First-principles data

compound & space group & case & experiment & theory & remark & result \\
\hline
V$_{2}$OTeI$_{2}$ & Pmm2 & - & - & rev-vdW-DF2 & - & calculated E$_{g}$ 0.00 eV \\
NbY$_{3}$O$_{7}$ & Cmmm & - & - & SevenNet-0 (machine-learned potential) & without LO-TO splitting & ω$_{max}$(Γ) 701 1/cm \\
SnSi$_{7}$ & P$\bar{4}$3m & biaxially strained by -1% in the (001) plane & - & GFN1-xTB (tight binding) & without LO-TO splitting & ω$_{max}$(Γ) 452 1/cm \\
SnGeSb$_{4}$Te$_{8}$ & - & two-dimensional crystal, +4% in-plane biaxial strain & - & HSE & - & ionisation energy 5.14 eV \\
lithium indium sulfide (LiInS$_{2}$) & P3m1 & - & LiInS2 (Pna21): band gap = 3.57 eV (298 K) & mBJ & - & calculated E$_{g}$ 1.86 eV \\
Pt$_{4}$GeSi$_{3}$ & Pm & - & - & r²SCAN+rVV10 & doubtful: it includes the strain energy of another functional's geometry & formation energy -0.63 eV per atom \\
cubic Heusler GaMnNi$_{2}$ & - & - & ordered moment = 3.86 μB (L2_1, for Mn) & GGA-PBEsol & - & electronic density of states near the Fermi level (within about 0.2 eV) 0.679 states/eV per atom; average Fermi velocity 4.213 10⁵ m/s; spin polarisation near the Fermi level -30.83 %; max. atomic spin moment m$_{s}$ 3.190 Bohr magnetons \\
alpha-caesium chloride & - & biaxially strained by +0.75% in the (001) plane & - & GGA-PBEsol & - & energy relative to the unstrained structure 0.381 meV atom⁻¹; average in-plane stress (tensile positive) 0.311 GPa \\
MoKS$_{2}$ & P$\bar{1}$ & uniaxially strained by -2% along [100] & - & GGA-PBE & - & V/N 19.8 Å^3/atom \\
diamond (carbon) & - & - & shear modulus = 535.7 GPa (diamond, 298 K, isotropic average), Young's modulus = 1141 GPa (diamond, natural diamond), C11 = 1078 GPa (diamond), C12 = 125 GPa (diamond, single crystal, 298 K, adiabatic), C44 = 577.4 GPa (diamond, single crystal, Brillouin scattering), Poisson's ratio = 0.07 (diamond, indenter) & MACE-MPA-0 (machine-learned potential) & - & Voigt–Reuss–Hill shear modulus 401.3 GPa; VRH Young's modulus 877.0 GPa; C11 738.1 GPa; C12 169.2 GPa; C44 505.3 GPa; Voigt-Reuss-Hill Poisson ratio ν$_{VRH}$ 0.093 \\
lithium nitridoferrate(III) (Li$_{3}$FeN$_{2}$) & Ibam & uniaxially strained by +2.4% along [010] & - & GGA-PBEsol & - & electronic density of states near the Fermi level (within about 0.4 eV) 0.364 states/eV per atom; spin polarisation near the Fermi level -34.47 %; max. atomic spin moment m$_{s}$ 0.706 Bohr magnetons; energy relative to the unstrained structure 3.089 meV atom⁻¹; uniaxial stress (tension positive) 5.487 GPa \\
ZrHfCo$_{4}$Si$_{4}$ & C2/m & - & - & PET-OMat-S (machine-learned potential) & without LO-TO splitting & ω$_{max}$(Γ) 498 1/cm \\